Simulation summary

crystal	symmetry	system	functional	strain normal to the (0001) plane [%]
NbSiC2	P3m1	+0.8% biaxial strain in the (0001) plane	PBE	-0.506